Calculated properties

Crystal, System, Functional, Remark, Shortest bond from adsorbate Ni to surface Al [Å], Shortest bond from adsorbate C to surface Al [Å], Shortest bond from adsorbate Cl to surface Al [Å], Ni-N bond length within the adsorbate [Å], Longest C-N bond length within the adsorbate [Å], C-C bond length within the adsorbate [Å]
Ni(tmeda)(CH3)Cl adsorbed on Al-terminated NiAl(100), tmeda: tetramethylethylenediamine, rev-vdW-DF2, a bond is so stretched that an adsorbate may be little more than its pieces, 2.39, 2.04, 2.24, 2.30, 1.50, 1.53